Computed values

## MgAl2HfO6 [P4/mmm]
HSE06@PBE results
theoretical band gap: 3.7 eV

## LaCu5 [P6/mmm], on the lattice of LaCo5
GGA-PBEsol results
theoretical band gap: 0.0 eV
experiment: unstrained LaCu5 (Haucke compound, P6/mmm): band gap 0 eV (a metal, no gap)

## ordered Sn$_{0.5}$Ge$_{1.5}$SiN$_{4}$ [Pm, monoclinic], +2.4% axial strain in the [100] direction
mBJ results
theoretical band gap: 3.3 eV

## InGaNAs [Cm]
revPBE+D3(BJ) results
theoretical band gap: 0.0 eV

## cubic tungsten trioxide
GW (G₀W₀@PBE) results
theoretical band gap: 1.1 eV
experiment: WO3 (P21/c): band gap 2.8 eV (approximate)

## FeCo2NiB2 [Fmm2], -2% biaxial strain in the (100) plane
WC results
theoretical band gap: 0.0 eV

## Cd$_{3}$Se$_{2}$Te [P3m1, trigonal], +2.25% axial strain along [0001] at fixed cross-section
r²SCAN results
theoretical band gap: 0.5 eV

## TaSiGe [F222]
GGA-PBEsol results
theoretical band gap: 0.0 eV
experiment: TaSiGe (phase not stated): band gap 0 eV (metallic, no gap)

## Ba2TiMnO6 [P4/mmm], on the lattice of Sr2TiMnO6
GGA-PBEsol results
theoretical band gap: 0.0 eV

## Hf$_{2}$SeSCl$_{4}$ [P4/mmm, tetragonal]
rev-vdW-DF2 results
theoretical band gap: 0.8 eV

## Co2FeAl [Cmmm], Cmmm order with 50% unlike pairs
GGA-PBEsol results
theoretical band gap: 0.0 eV

## AgIn2Sn2 [I4mm], -1.5% biaxial strain in the (001) plane
GGA-PBEsol results
theoretical band gap: 0.0 eV

## Al$_{8}$O$_{8}$TeSe$_{3}$ [C2/m, monoclinic]
GGA-PBE results
theoretical band gap: 0.0 eV

## ordered Ba$_{0.5}$Sr$_{0.5}$ZrO$_{3}$ [Amm2, orthorhombic], (001) in-plane biaxial strain of -0.5%
vdW-DF-cx results
theoretical band gap: 3.2 eV

## Al4Te2SeS [P3m1], on the lattice of Ga4Te2SeS
HSE06@PBE results
theoretical band gap: 1.3 eV

## HfTiSe4, sheet
PW91 results
theoretical band gap: 0.0 eV

## Ge$_{2}$PbC$_{3}$, 2D form, strained +4.8% along both in-plane axes
r²SCAN results
theoretical band gap: 0.0 eV

## tetragonal strontium magnesium tungstate, at 10 GPa
HSE06@PBE results
theoretical band gap: 4.9 eV
experiment: Sr2MgWO6 (I4/m) at ambient pressure: optical gap 3.6 eV (onset of absorption, approximate)

## HfNbTi$_{2}$O$_{8}$ [Cm, monoclinic], +1.6% biaxial strain parallel to (100), zero out-of-plane strain
r²SCAN results
theoretical band gap: 0.0 eV

## NaGaSSe [P$\bar{6}$m2, hexagonal]
HSE06 results
theoretical band gap: 0.0 eV

## ordered Sn$_{0.5}$Si$_{0.5}$O$_{2}$ [Pmn2$_{1}$, orthorhombic]
GW (G₀W₀@PBE) results
theoretical band gap: 4.0 eV

## D022 VPt$_{3}$ [I4/mmm, tetragonal], -1% axial strain in the [110] direction
optB88-vdW results
theoretical band gap: 0.0 eV

## high quartz (silica), (10$\bar{1}$0) in-plane biaxial strain of +1.5%
GGA-PBE results
theoretical band gap: 5.4 eV
experiment: unstrained SiO2 (quartz, P3121): band gap 9.0 eV (approximate)

## ordered Ge$_{1.5}$Si$_{1.5}$N$_{4}$ [Pm, monoclinic], (010) in-plane biaxial strain of -0.8%
HSE06@PBE results
theoretical band gap: 4.9 eV

## HfNb$_{4}$C$_{5}$ [R$\bar{3}$m, rhombohedral]
GGA-PBEsol results
theoretical band gap: 0.0 eV

## InAl$_{2}$Sb$_{3}$ [I$\bar{4}$m2, tetragonal]
GW (G₀W₀@PBEsol) results
theoretical band gap: 1.4 eV

## NbPO5 [Cc]
r2SCANh results
remark: doubtful: the cell's symmetry or starting geometry may have kept it from a lower structure
theoretical band gap: 3.9 eV

## Al4TeSe2S [P3m1]
LDA results
theoretical band gap: 0.5 eV

## MgZnHf2O6 [R3], on the lattice of MgZnGe2O6
HSE06@PBE results
theoretical band gap: 6.6 eV

## ordered Sr$_{0.5}$Ca$_{0.5}$HfO$_{3}$ [P4/mmm, tetragonal], at 3 GPa
GW (G₀W₀@PBE) results
theoretical band gap: 5.5 eV

## vacancy-ordered double perovskite cesium hexachlorostannate, +2% biaxial strain parallel to (001), zero out-of-plane strain
GLLB-SC results
theoretical band gap: 5.1 eV
experiment: unstrained Cs2SnCl6 (vacancy-ordered double perovskite, Fm-3m): band gap 3.9 eV

## antifluorite lithium selenide
PBE0 results
theoretical band gap: 4.9 eV